DFT results

According to OFR2, a neutral Se-on-Hg antisite (site 3 of 3) in CdHg6SeTe6 (Imm2) (28-atom cell) has a calculated occupied-unoccupied gap of 0.080 eV.
At the optB86b-vdW level, stannite Cu2CdGeSe4 (I-42m) shows a calculated occupied-unoccupied gap of 0.000 eV.
At the mBEEF level, K₅PtAuO₂ (#123) shows a calculated occupied-unoccupied gap of 0.124 eV.
At the HSEsol level, Hg₁₀SSeTe₈ (#1) shows a calculated occupied-unoccupied gap of 0.047 eV.
According to TM, a neutral Se-on-W antisite (site 3 of 3) in W2SeTe3 (P-6m2) (48-atom cell) has a calculated occupied-unoccupied gap of 0.000 eV.
According to SG4, substitutional In on the Ga site (site 3 of 7) in Ga₇P₄As₂Sb (#160) (1 in 21) has a calculated occupied-unoccupied gap of 0.000 eV.
According to vdW-DF-C09, substitutional Pb on the Ge site in rutile GeO₂ (#136) (12.5% Pb) has a calculated occupied-unoccupied gap of 0.169 eV.
According to rVV10, a neutral Se-on-S antisite (site 1 of 2) in TiSn4S2Se8 (P3m1) (60-atom cell) (remark: doubtful: the cells may differ in a second way, such as a distortion that only some of them made, so their differences needn't come from the stated change) has a calculated occupied-unoccupied gap of 0.157 eV.